DFT results

Q: What does PET-OMat-S+D3(BJ) (machine-learned potential) give for Cs3RbNi2Bi4 in Amm2?
A: The formation energy is -0.2 eV/atom.

Task: estimate the DFT (PBEsol) result for In4Ag4Te3Se5 in P1.
Answer: formation energy -0.3 eV/atom

Q: What does r2SCAN+SOC give for InAuPd4 in C2/m (remark: doubtful: it includes the strain energy of another functional's geometry)?
A: The formation energy is -0.4 eV/atom.

Q: What does PBEsol+D3(BJ) give for BaSi4O9 in P-6c2 (remark: doubtful: it includes the strain energy of another functional's geometry)?
A: The formation energy is -2.9 eV/atom.

Task: estimate the HSE06 hybrid DFT result for In3CuAgAu in C2/m (remark: doubtful: it includes the strain energy of another functional's geometry).
Answer: formation energy 0.0 eV/atom

Task: estimate the r2SCAN+rVV10 result for PdPtCo2Si2 in P4mm (remark: doubtful: it includes the strain energy of another functional's geometry).
Answer: formation energy -0.5 eV/atom

Q: What does PET-OMat-S (machine-learned potential) give for Lu2CsBr7 in Cmmm?
A: The formation energy is -2.0 eV/atom.

Q: What does LAK give for ZrCu3LiSe4 in P-43m (remark: doubtful: it includes the strain energy of another functional's geometry)?
A: The formation energy is -0.9 eV/atom.

Task: estimate the SevenNet-0 (machine-learned potential) result for Hf4VGa3 in I4/mcm.
Answer: formation energy -0.4 eV/atom

Task: estimate the DFT-LDA result for Cd2K2SSe2 in C2/m (remark: doubtful: it includes the strain energy of another functional's geometry).
Answer: formation energy -0.9 eV/atom

Q: What does r2SCAN meta-GGA give for Ag2Au2Sr in I4/mmm?
A: The formation energy is -0.4 eV/atom.

Q: What does DFT (PBEsol) give for Ta2Zr4C5 in C2/m?
A: The formation energy is -0.9 eV/atom.

Q: What does DFT (PBEsol) give for VTiNb2S5O3 in Cm?
A: The formation energy is -1.6 eV/atom.

Task: estimate the DFT (PBEsol) result for Ga2In2PSb3 in Amm2.
Answer: formation energy -0.1 eV/atom

Q: What does r2SCAN+D4+SOC give for Lu4SeS3 in Pm-3m (remark: doubtful: it includes the strain energy of another functional's geometry)?
A: The formation energy is -2.1 eV/atom.

Task: estimate the r2SCAN meta-GGA result for FeTa2O6 in C2/m.
Answer: formation energy -2.7 eV/atom

Task: estimate the MACE-MPA-0 (machine-learned potential) result for SnAgScS3 in Cmcm.
Answer: formation energy -0.9 eV/atom

Q: What does SevenNet-l3i5 (machine-learned potential) give for La2IrRu2Ni in C2/m?
A: The formation energy is -0.4 eV/atom.

Experiment gives Sr2SiO4 (phase not stated) a formation enthalpy of -2270.5 kJ/mol, or -3.3617 eV/atom (298 K).
Task: estimate the r2SCAN+D3(BJ) result for Sr2SiO4 in P21/m (remark: doubtful: it includes the strain energy of another functional's geometry).
Answer: formation energy -3.3 eV/atom

Q: What does r2SCAN-L give for Ta5WRu6 in Immm (remark: doubtful: it includes the strain energy of another functional's geometry)?
A: The formation energy is -0.3 eV/atom.

Q: What does r2SCAN meta-GGA give for Hf3ZrC2Sn2 in P3m1?
A: The formation energy is -0.9 eV/atom.

Q: What does DFT (PBEsol) give for AcOH in R-3m?
A: The formation energy is -2.2 eV/atom.

Q: What does r2SCAN meta-GGA give for Rh3HfGe2 in P6_3/mmc?
A: The formation energy is -0.8 eV/atom.

As measured, CdSe (α, P63mc) has a formation enthalpy of -142 kJ/mol, or -0.7359 eV/atom (298.15 K, third-law evaluation of vapour pressures, Knudsen torsion effusion).
Q: What does DFT (PBEsol) give for CdSe in Pmmn?
A: The formation energy is -0.5 eV/atom.

Q: What does WC give for AlGaInScN4 in Pm (remark: doubtful: it includes the strain energy of another functional's geometry)?
A: The formation energy is -0.9 eV/atom.

Task: estimate the SCAN result for Al2Cu4Rh4Nb3Ti3 in Fmm2 (remark: doubtful: it includes the strain energy of another functional's geometry).
Answer: formation energy -0.4 eV/atom

Q: What does DFT (PBEsol) give for Zn4RuHf5 in P4/mmm?
A: The formation energy is -0.3 eV/atom.

Task: estimate the r2SCAN meta-GGA result for Tl3InTe2 in Cm (remark: doubtful: it includes the strain energy of another functional's geometry).
Answer: formation energy -0.3 eV/atom

Task: estimate the mBEEF result for In2Ir in I4/mcm (remark: doubtful: it includes the strain energy of another functional's geometry).
Answer: formation energy -0.2 eV/atom

Q: What does r2SCAN+D3(BJ) give for UWC2 in Pnma?
A: The formation energy is -0.4 eV/atom.

Task: estimate the DFT (PBEsol) result for Ca3Sb2P in P6_3.
Answer: formation energy -0.9 eV/atom

Q: What does HSE06 hybrid DFT give for SnNiBaGe2 in I4mm (remark: doubtful: it includes the strain energy of another functional's geometry)?
A: The formation energy is -0.4 eV/atom.